Computed values

[r2SCAN0] Ba2ZrSnO6 (Fm-3m, no. 225) (remark: doubtful: the cell and its end members may not have kept one structure): energy of mixing from BaSnO3 and BaZrO3 in the Pm-3m structure = -22.47 meV/atom